Calculated properties

formula  symmetry  case  method  remark  result
RbCO2  No. 55  (010) surface, 22.6 Å film  DFT (LDA)  doubtful: it includes the strain energy of another functional's geometry  surface energy 1.51 J/m²
Sc2SiO5  No. 141  -  rigid-ion Morse (force field)  -  bulk modulus 188 GPa
Ca2AuO2Br  R-3m  (11-20) surface, 9.4 Å film  DFT-PBEsol  -  surface energy 0.71 J/m²
PdPt2Fe3  -  (101) film, about 10 Å thick ({301} on the underlying tetragonal axes), with Ag for the outermost Pt  PBEsol+DMFT  -  largest lasting moment of a d shell in the paramagnet 2.847 μB; largest instantaneous moment of a d shell 2.964 μB
Pt9CuZn2  P4/mmm  -  DFT-PBEsol  -  elastic constant C33 322.4 GPa; elastic constant C44 106.0 GPa; Poisson's ratio (Hill average) 0.353
CoTbC  No. 131  -  DFT-PBEsol  -  density of states within about 0.4 eV of the Fermi level 2.746 states/eV per atom; spin polarisation near the Fermi level -84.09 %; largest spin moment on one atom 5.958 μB
BaNb2O6  Pbam  (100) surface, 9.1 Å film  MACE-MPA-0+D3(BJ) (machine-learned potential)  -  surface energy 0.92 J/m²
B19 PtV  -  (001) surface, 19.0 Å film  DFT-r2SCAN  -  density of states within about 0.2 eV of the Fermi level 1.060 states/eV per atom
CrRhPtPd  P4mm  V substituting for Cr, 1 in 8  DFT-PBEsol  -  density of states within about 0.4 eV of the Fermi level 0.963 states/eV per atom; spin polarisation near the Fermi level 0.80 %; net spin moment of the cell 1.64 μB; largest spin moment on one atom 1.645 μB
ScCsGeBr6  No. 149  (11-20) surface, 3.5 Å film  DFT-HSE06  -  theoretical smallest direct gap 3.683 eV
Mn4CaGe6  No. 121  (001) surface, 8.7 Å film  DFT-PBEsol  -  mean distance to the nearest neighbour 2.437 Å; distance between the film's outermost nuclei 8.446 Å; shortest distance between two atoms 2.337 Å
V3Si2  No. 127  -  DFT-PBEsol  -  volume 12.9 Å³ per atom
Zn3PtCa3  No. 2  substitutional Ag impurity at the Pt site, 1 in 4  rev-vdW-DF2  -  density of states within about 0.4 eV of the Fermi level 0.618 states/eV per atom
Sc2LuMg3N3O3  No. 12  -  HISS  -  mean electron mass 0.31 electron masses
In2CuNiPd  No. 156  -  MACE-MPA-0 (machine-learned potential)  -  shear modulus (Hill average) 24.32 GPa; Young's modulus (Hill average) 67.02 GPa; elastic constant C11 124.2 GPa; elastic constant C12 81.72 GPa; elastic constant C13 60.56 GPa; elastic constant C33 170.3 GPa
Ca6MoO8  I4/mmm  -  DFT-r2SCAN  -  density of states within about 0.4 eV of the Fermi level 0.256 states/eV per atom; spin polarisation near the Fermi level 100 %; largest spin moment on one atom 1.586 μB
SnHfSc  -  (100) film, about 8 Å thick ({110} on the underlying tetragonal axes)  HSE12  -  theoretical band gap 0.00 eV
La4BBrCl4  C2/m  (100) surface, 8.6 Å film  MS-PBEl  doubtful: it includes the strain energy of another functional's geometry  surface energy 0.06 J/m²
Y2PtIn  P4/mmm  (110) surface, 12.5 Å film  HISS  doubtful: it includes the strain energy of another functional's geometry  surface energy 1.01 J/m²
YTeBr  Pmmn  -  mBEEF  doubtful: it includes the strain energy of another functional's geometry  energy of formation -1.90 eV per atom
InPdU  No. 189  substitutional Ni impurity at the Pd site (next to 6 In and 3 U), 11.1% Ni  DFT-PBEsol  -  lattice constant a 7.152 Å; lattice constant c 4.193 Å; mean distance from the doped site to its 9 nearest neighbours 2.787 Å; change in volume per atom -1.023 %
W2CaB6  No. 71  substitutional Cl impurity at the B site (8-fold site), 1 in 18  optB88-vdW  -  density of states within about 0.4 eV of the Fermi level 0.266 states/eV per atom
LiCaBi  Pnma  (100) surface, 11.5 Å film  DFT-HSE06  doubtful: it includes the strain energy of another functional's geometry  surface energy 0.87 J/m²
CuFeHf2  No. 225  (110) surface, 4.5 Å film  DFT-PBEsol  -  work function 3.85 eV